Simulation summary

crystal & symmetry & method & remark & result \\
\hline
Co2PdTi & P4/mmm, #123 & r²SCAN & - & volume scaling exponent of the magnetic moment 1.43; incompressibility K 175 GPa \\
ErP2Se6Tl & P2_1, #4 & r2SCAN+rVV10 & 4f levels left out & pressure derivative of the band gap -108 meV/GPa; computed band-gap deformation potential dE_g/d ln V 3.13 eV; computed dE_g^dir/d ln V 2.82 eV; incompressibility K 28.9 GPa \\
CdF6InLi & P4_2nm, #102 & r²SCAN & - & Vzz at the Li nucleus -0.037 ×10²¹ V/m²; asymmetry parameter η of the Li EFG tensor 0.17; Li quadrupolar coupling magnitude 0.036 MHz; max. NQR freq. (Li) 0.018 MHz; Vzz at the Cd nucleus 5.31 ×10²¹ V/m²; asymmetry parameter η of the Cd EFG tensor 0.00 \\
Ca6Au5Zn & Immm & r²SCAN & - & Ca-3d N(EF) per eV per Ca atom 0.65; Au-5d N(EF) per eV per Au atom 0.051; Zn-3d N(EF) per eV per Zn atom 0.006 \\